First-principles data

When the aqueous cleavage of the Si-C bond of SiF3-CH2SiH3 (a cluster model of SiC or SiCO) by water (3 further explicit waters, in pure water, associative path) is calculated with ωB97M-V/C-PCM//B3LYP-D4 (remark: this method missed its lab check), the free energy of the pre-reaction complex with respect to the isolated reactants at 25 °C is 25.7 kJ mol⁻¹, the first transition-state free energy referenced to the reactants at infinite separation (silicon–oxygen bond formation, 25 °C) is 37.7 kJ mol⁻¹, the ΔG for forming the first intermediate, an adduct, from the separate reactants at 25 °C is 28.2 kJ mol⁻¹, the Gibbs energy ΔG of transition state 2 (transfer of hydrogen) relative to the infinitely separated reactants at 25 °C is 38.0 kJ mol⁻¹, the ΔG(separated reactants → adduct Int2) at 25 °C is 35.8 kJ mol⁻¹ and the Gibbs energy of the third transition state relative to the separated reactants (Si-C breaks and H transfer, 25 °C) is 157.9 kJ/mol.
When Si-Si bond cleavage in Si(SiH3)F2-SiH3 (a cluster model of silicon) by HF in aqueous solution (with 2 extra explicit water molecules and 1 M etchant, via an associative route) is calculated with r2SCAN-D4/SMD//B3LYP-D4 (remark: this method missed its lab check), the free energy of the pre-reaction complex with respect to the isolated reactants at 25 °C is 21.6 kJ mol⁻¹, the first transition-state free energy with respect to infinitely separated reactants (silicon–fluorine bond formation and hydrogen transfer, 25 °C) is 24.9 kJ mol⁻¹, the Gibbs free energy of the intermediate (adduct) relative to the separated reactants at 25 °C is 22.7 kJ mol⁻¹, the free-energy change at 25 °C on going from the separated reactants to the second transition state (in which Si–Si breaks and H is transferred) is 79.6 kJ mol⁻¹ and the ΔG(separated reactants → product complex) at 25 °C is -93.0 kJ mol⁻¹.
When HF attack on a GeH2(OH)-TeGeH3 cluster representing GeTe with Ge–Te bond rupture in aqueous medium (with 3 extra explicit water molecules and 1 M etchant, via an associative route) is calculated with LC-ωPBE-D3(BJ)/SMD//B3LYP-D4 (remark: this method missed its lab check), the free energy of the pre-reaction complex with respect to the isolated reactants at 25 °C is 18.3 kJ mol⁻¹, the Gibbs activation energy ΔG‡ of TS1 measured from the separate reactants (2 H transfers with formation of the Ge-F bond, 25 °C) is 58.6 kJ mol⁻¹, the Gibbs free energy of the intermediate (adduct) relative to the separated reactants at 25 °C is 55.5 kJ mol⁻¹, the Gibbs free energy of TS2 (Ge–Te bond cleavage) relative to the separated reactants at 25 °C is 66.8 kJ mol⁻¹ and the ΔG(separated reactants → product complex) at 25 °C is 54.1 kJ mol⁻¹.
When the aqueous cleavage of the Si-O bond of Si(C3H7)(OH)2-OSiH3 (a cluster model of a low-k film or a silane's monolayer) by F⁻ (with 3 extra explicit water molecules and 1 M etchant, via an associative route) is calculated with ωB97M-V/C-PCM//B3LYP-D4 (remark: this method missed its lab check), the free energy of the pre-reaction complex with respect to the isolated reactants at 25 °C is 16.7 kJ mol⁻¹, the first transition-state free energy referenced to the reactants at infinite separation (silicon–fluorine bond formation, 25 °C) is 56.8 kJ mol⁻¹, the Gibbs free energy of the intermediate (adduct) relative to the separated reactants at 25 °C is 40.7 kJ mol⁻¹, the Gibbs free energy of TS2 (Si–O bond cleavage) relative to the separated reactants at 25 °C is 62.8 kJ mol⁻¹ and the ΔG(separated reactants → product complex) at 25 °C is 30.5 kJ mol⁻¹.
When ethylenediamine-assisted hydrolysis of the Si–Ge bond in SiH2(GeH3)-GeH3 (SiGe cluster model) in aqueous solution (with 3 extra explicit water molecules and 1 M etchant, via an associative route) is calculated with ωB97M-V/C-PCM//B3LYP-D4 (remark: this method missed its lab check), the free energy of the pre-reaction complex with respect to the isolated reactants at 25 °C is 34.6 kJ mol⁻¹, the first transition-state free energy referenced to the reactants at infinite separation (silicon–oxygen bond formation, 25 °C) is 68.8 kJ mol⁻¹, the ΔG for forming the first intermediate, an adduct, from the separate reactants at 25 °C is 46.2 kJ mol⁻¹, the ΔG of the second intermediate vs. separated reactants (bond broken, new group bound to the center, 25 °C) is 42.1 kJ mol⁻¹, the G_rel of the 3rd TS (H transfer, T = 25 °C, zero at separated reactants) is 46.9 kJ mol⁻¹ and the ΔG(separated reactants → product complex) at 25 °C is -24.0 kJ mol⁻¹.
When Si–N bond cleavage by aqueous OH⁻ in the silicon nitride cluster model Si(NH2)2(OH)-NHSiH3 (1 further explicit water, etchant at 1 mol/L, associative path) is calculated with DLPNO-CCSD(T)/CBS//B3LYP-D4 plus ωB97M-V/SMD solvation (remark: this method missed its lab check; with so few waters the separated reactants lie too high, so the etchant seems too reactive), the free energy of the pre-reaction complex with respect to the isolated reactants at 25 °C is -9.7 kJ mol⁻¹, the first transition-state free energy referenced to the reactants at infinite separation (silicon–oxygen bond formation, 25 °C) is 44.8 kJ mol⁻¹, the Gibbs free energy of the intermediate (adduct) relative to the separated reactants at 25 °C is 10.7 kJ mol⁻¹, the ΔG_TS2 (Si-N breaking + 2 H transfers, T = 25 °C, relative to the free reactants) is 43.2 kJ mol⁻¹ and the ΔG(separated reactants → product complex) at 25 °C is -31.8 kJ mol⁻¹.
We ran ωB97M-V/SMD//B3LYP-D4 on the aqueous cleavage of the Ga-As bond of Ga(OH)2(H2O)-AsH2 (a cluster model of GaAs) by water (1 further explicit water, in pure water, hydrolysis) (remark: this method missed its lab check; includes the metal's uptake of water; the metal may hold too few waters) and found that its free energy of the pre-reaction complex with respect to the isolated reactants at 25 °C is 6.1 kJ mol⁻¹, its Gibbs energy of the first transition state relative to the separated reactants (3 H transfers, 25 °C) is 83.4 kJ/mol, its free energy ΔG of the uncleaved intermediate (no group other than water added to the metal) measured from the separate reactants at 25 °C is 34.1 kJ mol⁻¹, its Gibbs energy of the second transition state relative to the separated reactants (Ga-O forms and Ga-As breaks, 25 °C) is 63.0 kJ/mol and its ΔG(separated reactants → product complex) at 25 °C is 17.9 kJ mol⁻¹.
We ran LC-ωPBE-D3(BJ)/SMD//B3LYP-D4 on the wet-etch step in which aqueous HF2⁻ breaks the Ge-H bond of SiGe (modeled as the cluster Ge(SiH3)2F-H) (with 3 extra water molecules treated explicitly, 1 mol L⁻¹ etchant, direct pathway involving no adduct) (remark: this method missed its lab check) and found that its free energy of the pre-reaction complex with respect to the isolated reactants at 25 °C is 17.6 kJ mol⁻¹, its Gibbs energy of the transition state relative to the separated reactants (2 Ge-F bonds form, Ge-H breaks and H transfer, 25 °C) is 125.2 kJ/mol and its ΔG(separated reactants → product complex) at 25 °C is 0.2 kJ mol⁻¹.
When H3PO4-mediated water attack that cleaves the Si–O bond of Si(CH3)2(OH)-OSi(OH)3 (a molecular model of a low-κ organosilicate) in aqueous solution (with 3 extra explicit water molecules and 1 M etchant, via an associative route) is calculated with ωB97M-V/SMD//B3LYP-D4 (remark: this method missed its lab check), the free energy of the pre-reaction complex with respect to the isolated reactants at 25 °C is 14.8 kJ mol⁻¹, the Gibbs free energy of the intermediate (adduct) relative to the separated reactants at 25 °C is 100.3 kJ mol⁻¹ and the ΔG(separated reactants → product complex) at 25 °C is 25.1 kJ mol⁻¹.
When the aqueous cleavage of the Si-H bond of Si(SiH3)(CH3)(OH)-H (a cluster model of silicon with carbon) by OH⁻ (with 3 extra explicit water molecules and 1 M etchant, via an associative route) is calculated with PBE0-D3(BJ)/SMD//B3LYP-D4 (remark: this method missed its lab check), the free energy of the pre-reaction complex with respect to the isolated reactants at 25 °C is -8.5 kJ mol⁻¹, the first transition-state free energy referenced to the reactants at infinite separation (silicon–oxygen bond formation, 25 °C) is 49.9 kJ mol⁻¹, the Gibbs free energy of the intermediate (adduct) relative to the separated reactants at 25 °C is 34.7 kJ mol⁻¹, the TS2 free energy referenced to the infinitely separated reactants (Si–H bond rupture and 2-fold H transfer, 25 °C) is 48.7 kJ mol⁻¹ and the ΔG(separated reactants → product complex) at 25 °C is -75.6 kJ mol⁻¹.
When H3PO4-induced rupture of the Zn–O bond of Zn(OH)(H2O)2–OZn(OH)(H2O)2 in aqueous medium (cluster representing an oxide of In, Ga, Zn or Sn, like IGZO or ITO) (extra explicit waters: 3, etchant: 1 M, path: new group binds to the metal first) is calculated with ωB97M-V/SMD//B3LYP-D4 (remark: this method missed its lab check; includes the metal's uptake of water; the metal may hold too few waters; forms with a further bridge, which can be much lower, were left out), the free energy of the pre-reaction complex with respect to the isolated reactants at 25 °C is -51.9 kJ mol⁻¹, the Gibbs free energy of the intermediate (bond intact, new non-water ligand on the metal) relative to the separated reactants at 25 °C is -81.8 kJ mol⁻¹, the Gibbs free energy of TS2 (Zn–O bond cleavage) relative to the separated reactants at 25 °C is -50.3 kJ mol⁻¹ and the ΔG(separated reactants → product complex) at 25 °C is -66.4 kJ mol⁻¹.
When the aqueous HO2⁻ etch step that breaks the Si-Ge bond of the SiGe model cluster Si(GeH3)(OH)2-GeH3 but not the etchant's O-O bond (with 3 extra explicit water molecules and 1 M etchant, via an associative route) is calculated with PBE0-D3(BJ)/SMD//B3LYP-D4 (remark: this method missed its lab check), the free energy of the pre-reaction complex with respect to the isolated reactants at 25 °C is -21.8 kJ mol⁻¹, the first transition-state free energy referenced to the reactants at infinite separation (silicon–oxygen bond formation, 25 °C) is 24.0 kJ mol⁻¹, the ΔG for forming the first intermediate, an adduct, from the separate reactants at 25 °C is -5.8 kJ mol⁻¹, the Gibbs free energy of TS2 (Si–Ge bond cleavage) relative to the separated reactants at 25 °C is 2.9 kJ mol⁻¹, the ΔG of the second intermediate vs. separated reactants (bond broken, new group bound to the center, 25 °C) is -17.1 kJ mol⁻¹ and the G_rel of the 3rd TS (H transfer, T = 25 °C, zero at separated reactants) is -4.9 kJ mol⁻¹.
We ran ωB97M-V/C-PCM//B3LYP-D4 on the aqueous cleavage of the Si-Si bond of SiH2(OH)-SiF3 (a cluster model of silicon) by HF2⁻ (3 further explicit waters, etchant at 1 mol/L, associative path) (remark: this method missed its lab check) and found that its free energy of the pre-reaction complex with respect to the isolated reactants at 25 °C is 4.4 kJ mol⁻¹, its first transition-state free energy referenced to the reactants at infinite separation (silicon–fluorine bond formation, 25 °C) is 20.5 kJ mol⁻¹, its ΔG for forming the first intermediate, an adduct, from the separate reactants at 25 °C is -1.0 kJ mol⁻¹, its ΔG_TS2 (Si-Si breaking, T = 25 °C, relative to the free reactants) is 6.4 kJ mol⁻¹, its ΔG of the second intermediate vs. separated reactants (bond broken, new group bound to the center, 25 °C) is -4.5 kJ mol⁻¹ and its third transition-state free energy at 25 °C for silicon–fluorine bond formation with hydrogen transfer, referenced to infinitely separated reactants is 11.6 kJ mol⁻¹.
We ran ωB97M-V/C-PCM//B3LYP-D4 on water-induced Si–H scission in the Si model cluster Si(SiH3)2(OH)-H under aqueous conditions (associative route in pure H₂O, 3 explicit waters in addition to the reactants) (remark: this method missed its lab check) and found that its free energy of the pre-reaction complex with respect to the isolated reactants at 25 °C is 14.0 kJ mol⁻¹, its Gibbs free energy of the intermediate (adduct) relative to the separated reactants at 25 °C is 100.2 kJ mol⁻¹, its Gibbs free energy of TS2 (Si–H bond cleavage with H transfer) relative to the separated reactants at 25 °C is 109.0 kJ mol⁻¹ and its ΔG(separated reactants → product complex) at 25 °C is -60.9 kJ mol⁻¹.
When the aqueous cleavage of the Si-N bond of Si(NH2)3-NHSiH3 (a cluster model of silicon nitride) by HF with H3O⁺ (3 further explicit waters, etchant at 1 mol/L, its parts already together, associative path) is calculated with DLPNO-CCSD(T)/CBS//B3LYP-D4 plus ωB97M-V/SMD solvation (remark: this method missed its lab check), the free energy of the pre-reaction complex with respect to the isolated reactants at 25 °C is -34.1 kJ mol⁻¹, the first transition-state free energy referenced to the reactants at infinite separation (silicon–fluorine bond formation, 25 °C) is -23.8 kJ mol⁻¹, the ΔG for forming the first intermediate, an adduct, from the separate reactants at 25 °C is -119.0 kJ mol⁻¹, the G_rel(TS2) at 25 °C (Si–O bond making, isolated reactants = 0) is -84.4 kJ mol⁻¹, the ΔG(separated reactants → adduct Int2) at 25 °C is -92.3 kJ mol⁻¹ and the free energy at 25 °C of the third activated complex (2 hydrogen transfers) with the separated reactants taken as zero is -84.1 kJ mol⁻¹.
When HCl-induced rupture of the Zn–O bond of Zn(OH)(H2O)2–OSn(OH)3 in aqueous medium (cluster representing an oxide of In, Ga, Zn or Sn, like IGZO or ITO) (explicit solvation by 3 extra waters, 1 molar etchant in preassociated form, bond from metal to entering group formed first) is calculated with r2SCAN-D4/SMD//B3LYP-D4 (remark: this method missed its lab check; includes the metal's uptake of water; the metal may hold too few waters; forms with a further bridge, which can be much lower, were left out), the free energy of the pre-reaction complex with respect to the isolated reactants at 25 °C is -121.4 kJ mol⁻¹, the first transition-state free energy referenced to the reactants at infinite separation (zinc–chlorine bond formation, 25 °C) is -112.8 kJ mol⁻¹, the Gibbs free energy of the intermediate (bond intact, new non-water ligand on the metal) relative to the separated reactants at 25 °C is -146.8 kJ mol⁻¹, the Gibbs free energy of TS2 (Zn–O bond cleavage) relative to the separated reactants at 25 °C is -124.9 kJ mol⁻¹ and the ΔG(separated reactants → product complex) at 25 °C is -143.0 kJ mol⁻¹.
We ran ωB97M-V/SMD//B3LYP-D4 on the aqueous cleavage of the Si-H bond of SiH(SiH3)2-H (a cluster model of silicon) by HF with acetic acid (extra explicit H2O: 3, etchant: 1 mol/L, preassociated, mechanism: associative) (remark: this method missed its lab check) and found that its free energy of the pre-reaction complex with respect to the isolated reactants at 25 °C is 30.4 kJ mol⁻¹, its Gibbs free energy of the intermediate (adduct) relative to the separated reactants at 25 °C is 84.0 kJ mol⁻¹ and its ΔG(separated reactants → product complex) at 25 °C is -36.1 kJ mol⁻¹.
We ran ωB97M-V/C-PCM//B3LYP-D4 on the acid hydrolysis of the Si–C bond in Si(OH)F2-CH2SiH3 (a cluster model of SiC or SiCO) by H3O⁺ in aqueous solution (with 3 extra explicit water molecules and 1 M etchant, via an associative route) (remark: this method missed its lab check; probably too high, as the hydronium must stay beside the bond) and found that its free energy of the pre-reaction complex with respect to the isolated reactants at 25 °C is 41.2 kJ mol⁻¹, its first transition-state free energy referenced to the reactants at infinite separation (silicon–oxygen bond formation, 25 °C) is 68.1 kJ mol⁻¹, its free energy of the second transition state (Si–C bond breaking, 3 hydrogen transfers) with respect to the isolated reactants at 25 °C is 198.1 kJ mol⁻¹ and its ΔG(separated reactants → product complex) at 25 °C is -21.9 kJ mol⁻¹.
We ran LC-ωPBE-D3(BJ)/SMD//B3LYP-D4 on the Hf(OH)3-OSi(OH)3 + HF2⁻ reaction in water (Hf–O bond breaking, Hf silicate cluster model) (extra explicit waters: 3, etchant: 1 M, path: new group binds to the metal first) (remark: this method missed its lab check; includes the metal's uptake of water; the metal may hold too few waters; forms with a further bridge, which can be much lower, were left out) and found that its free energy of the pre-reaction complex with respect to the isolated reactants at 25 °C is -55.5 kJ mol⁻¹, its first transition-state free energy referenced to the reactants at infinite separation (hafnium–fluorine bond formation, 25 °C) is -20.2 kJ mol⁻¹, its relative free energy ΔG of IM1 at 25 °C (bond still intact, new ligand other than water at the metal centre, separated reactants taken as zero) is -96.1 kJ mol⁻¹, its G_rel(TS2) at 25 °C (Hf–F bond making, isolated reactants = 0) is -38.2 kJ mol⁻¹, its Gibbs free energy of the second intermediate (bond intact, new non-water ligand on the metal) relative to the separated reactants at 25 °C is -112.0 kJ mol⁻¹ and its free energy at 25 °C of the third activated complex (2 hydrogen transfers) with the separated reactants taken as zero is -76.1 kJ mol⁻¹.
We ran ωB97M-V/SMD//B3LYP-D4 on the aqueous cleavage of the Ge-O bond of Ge(GeH3)3-OH (a cluster model of germanium) by HF with H3O⁺ (extra explicit H2O: 3, etchant: 1 mol/L, preassociated, mechanism: associative) (remark: this method missed its lab check) and found that its free energy of the pre-reaction complex with respect to the isolated reactants at 25 °C is 2.2 kJ mol⁻¹, its first transition-state free energy with respect to infinitely separated reactants (germanium–fluorine bond formation and hydrogen transfer, 25 °C) is 10.1 kJ mol⁻¹, its Gibbs free energy of the intermediate (adduct) relative to the separated reactants at 25 °C is 3.9 kJ mol⁻¹, its G(TS2) − G(separated reactants) for Ge–O bond breaking with H transfer at 25 °C is 4.3 kJ mol⁻¹ and its ΔG(separated reactants → product complex) at 25 °C is -8.9 kJ mol⁻¹.
When the H3O⁺-assisted cleavage of the Si–N bond of SiF3-N(SiH3)2 (a Si3N4 model cluster) by HF in water (extra explicit H2O: 3, etchant: 1 mol/L, preassociated, mechanism: associative) is calculated with r2SCAN-D4/SMD//B3LYP-D4 (remark: this method missed its lab check), the free energy of the pre-reaction complex with respect to the isolated reactants at 25 °C is 32.5 kJ mol⁻¹, the first transition-state free energy with respect to infinitely separated reactants (silicon–fluorine bond formation and hydrogen transfer, 25 °C) is 47.1 kJ mol⁻¹, the ΔG for forming the first intermediate, an adduct, from the separate reactants at 25 °C is 33.3 kJ mol⁻¹, the Gibbs energy ΔG of transition state 2 (transfer of hydrogen) relative to the infinitely separated reactants at 25 °C is 33.8 kJ mol⁻¹, the ΔG(separated reactants → adduct Int2) at 25 °C is 4.1 kJ mol⁻¹ and the ΔG(TS3, Si–N cleavage) vs. separated reactants at 25 °C is 12.3 kJ mol⁻¹.
We ran ωB97M-V/C-PCM//B3LYP-D4 on Si nitride Si-N scission by HF (Si(NH2)F2-NHSiH3 cluster, aqueous phase) (with 3 extra explicit water molecules and 1 M etchant, via an associative route) (remark: this method missed its lab check) and found that its free energy of the pre-reaction complex with respect to the isolated reactants at 25 °C is 30.9 kJ mol⁻¹, its Gibbs activation energy ΔG‡ of TS1 measured from the separate reactants (4 H transfers with formation of the Si-F bond, 25 °C) is 42.8 kJ mol⁻¹, its ΔG for forming the first intermediate, an adduct, from the separate reactants at 25 °C is -42.9 kJ mol⁻¹, its G_rel(TS2) at 25 °C (Si–O bond making, isolated reactants = 0) is -17.8 kJ mol⁻¹, its ΔG(separated reactants → adduct Int2) at 25 °C is -28.0 kJ mol⁻¹ and its free energy at 25 °C of the third activated complex (3 hydrogen transfers) with the separated reactants taken as zero is -7.3 kJ mol⁻¹.
When the aqueous cleavage of the Si-O bond of Si(OH)F2-OH by HF (3 further explicit waters, etchant at 1 mol/L, associative path) is calculated with ωB97M-V/SMD//B3LYP-D4 (remark: this method missed its lab check), the free energy of the pre-reaction complex with respect to the isolated reactants at 25 °C is 16.9 kJ mol⁻¹, the first transition-state free energy with respect to infinitely separated reactants (silicon–fluorine bond formation and hydrogen transfer, 25 °C) is 31.8 kJ mol⁻¹, the ΔG for forming the first intermediate, an adduct, from the separate reactants at 25 °C is 10.3 kJ mol⁻¹, the Gibbs energy ΔG of transition state 2 (transfer of hydrogen) relative to the infinitely separated reactants at 25 °C is 11.7 kJ mol⁻¹, the ΔG(separated reactants → adduct Int2) at 25 °C is 9.5 kJ mol⁻¹ and the ΔG(separated reactants → product complex) at 25 °C is 7.7 kJ mol⁻¹.
When the aqueous cleavage of the Zn-O bond of Zn(OH)(H2O)2-OZn(OH)(H2O)2 (a cluster model of an oxide of In, Ga, Zn or Sn, such as IGZO or ITO) by two HF (3 further explicit waters, etchant at 1 mol/L, its parts already together, a path on which the metal first binds the new group) is calculated with r2SCAN-D4/SMD//B3LYP-D4 (remark: this method missed its lab check; includes the metal's uptake of water; the metal may hold too few waters; forms with a further bridge, which can be much lower, were left out), the free energy of the pre-reaction complex with respect to the isolated reactants at 25 °C is -64.8 kJ mol⁻¹, the first transition-state free energy referenced to the reactants at infinite separation (zinc–fluorine bond formation, 25 °C) is -52.6 kJ mol⁻¹, the relative free energy ΔG of IM1 at 25 °C (bond still intact, new ligand other than water at the metal centre, separated reactants taken as zero) is -68.9 kJ mol⁻¹, the Gibbs energy ΔG of transition state 2 (transfer of hydrogen) relative to the infinitely separated reactants at 25 °C is -50.4 kJ mol⁻¹, the Gibbs free energy of the second intermediate (bond intact, new non-water ligand on the metal) relative to the separated reactants at 25 °C is -49.3 kJ mol⁻¹ and the ΔG(TS3, Zn–O cleavage) vs. separated reactants at 25 °C is -37.4 kJ mol⁻¹.